Computed values

Pca2₁ ZrO₂ with Y on 6.25% and W on 3.12% of the cation sites (stress-free, one SQS (Zr₂₉Y₂WO₆₄), homogeneous switching, polar layers become spacers and spacers become polar) was studied in r2SCAN+rVV10, where its mean displacement of the anion sublattice relative to the cation sublattice equals 0.570 Å and its effective charge of an anion over its travel equals -1.97 e.
Pca2₁ HfO₂ with Sc on 9.38% and V on 9.38% of the cation sites (zero stress, single Hf₂₆Sc₃V₃O₆₄ SQS, homogeneous polarization switching via Pbcm, O ions crossing the cation planes) was studied in r2SCAN+rVV10, where its mean displacement of the anion sublattice relative to the cation sublattice equals 0.782 Å and its effective charge of an anion over its travel equals -2.02 e.